gas-phase abstraction Rh(C2H4)2(acac) + Br → Rh(CH3C(O)CHC(CH2)O)(C2H4)2 + HBr, acac: acetylacetonate | ωB97M-V//ωB97X-D3(BJ) | κ_Eck at 100 °C for the highest-lying TS: 1.3 | κ_Eck at 200 °C for the highest-lying TS: 1.2 | κ_Eck at 300 °C for the highest-lying TS: 1.1 | κ_Eck at 400 °C for the highest-lying TS: 1.1
WCl5-adsorbed hydroxylated m-HfO2 (001) surface, 7.6 bridging OH groups/nm², molecularly adsorbed at 0.95 per nm² | HSE06-D3//r2SCAN+rVV10 (remark: not checked against measurements; a bond of the surface opens) | adsorption energy E_ads (negative = exothermic): -3.04 eV
2H-MoS2 [P63/mmc], C on S's site next to Re on Mo's site, 2H polytype, at the measured lattice, charge 0, Cs symmetry, local vibrational mode: the 3rd highest of 3 | PBEsol | ν_harm: 581 cm⁻¹
aqueous [Bi(C6H4O7)(H2O)3]⁻, distorted pentagonal pyramidal, singlet, ligand bound by 1 alcohol O and 2 carboxyl O; ligand, in any protonation state: citrate | B3LYP-D4/C-PCM with no outer waters | O–H distance for the bond involving the most positive hydrogen atom: 0.971 Å | zero-point energy: 467.5 kJ/mol | CN_Bi: 6